First-principles data

- orthorhombic NaNiMnO4 (space group Imma): PBE+U cell volume per atom 11.3 Å³ per atom
- tetragonal LuSi2NbO8 (space group I-4m2): RPBE (remark: doubtful) electron effective mass m* 2.21 mₑ
- tetragonal CaMn2Pb2 (space group I4/mmm), ↑↓↑↓ spin stacking of (110) planes: LDA magnetic moment 0.00 μ_B/atom
- CdHgS2 (space group P-4m2), +1% uniaxial strain along [110]: MACE-MPA-0 (machine-learned potential) lowest ω_opt(Γ) (< 0 if imaginary) 33.71 cm-1
- epsilon-iron monosilicide (space group P213), +2% biaxial strain parallel to (111): PBEsol cell volume per atom 11.1 Å³ per atom
- tetragonal Sn3PbSe2Te2 (space group I4/mmm), +1.5% biaxial strain parallel to (001): MACE-MPA-0 (machine-learned potential) cell volume per atom 31.8 Å³ per atom
- rhombohedral In2Ga3P5 (space group R3m): LDA ΔEf -0.29 eV/atom
- InAl5N6 (space group P3m1), at 15 GPa: LDA calculated smallest direct gap 1.575 eV
- L12 PdAu3 (space group Pm-3m), +1.5% uniaxial strain along [001]: TPSS (remark: doubtful) density of states within about 0.2 eV of the Fermi energy 0.312 states/eV per atom
- hexagonal HgCd2S3 (space group P63mc): PBE+D3 cell volume per atom 24.9 Å³ per atom
- In2SbBi (space group P21/m), +2.4% biaxial strain in the (001) plane: PW91 density of states within about 0.2 eV of the Fermi energy 0.267 states/eV per atom
- hexagonal AlBNP (space group P-6m2), uniaxial strain ε = +3% along [11-20]: PBE+D3(BJ) calculated smallest direct gap 0.476 eV